First-principles data

| Compound | Symmetry | System | Method | Calculated largest energy gap near the Fermi level [eV] | Calculated energy separation between the highest filled and lowest empty states [eV] |
|---|---|---|---|---|---|
| GaAlN2 | P3m1 | (0001) biaxial strain, ε_∥ = +2% | PBE0 | 4.424 | 4.424 |